DFT results

SbS [P63mc] by HSE06+D3(BJ) (remark: doubtful) -> near-Fermi-level density of states (DOS, window half-width ≈ 0.2 eV) 0.598 states/eV per atom, average Fermi velocity 6.124 10⁵ m/s
MoAu5 [P2/m, #10] by DFT-PBEsol -> near-Fermi-level density of states (DOS, window half-width ≈ 0.4 eV) 0.805 states/eV per atom, G_Hill 37.92 GPa, aggregate Young's modulus Y (VRH) 106.0 GPa, largest atomic spin magnetic moment 1.291 μ_B, Poisson's ratio (Voigt–Reuss–Hill average) 0.398, polycrystalline longitudinal elastic wave velocity vl 3.549 km s⁻¹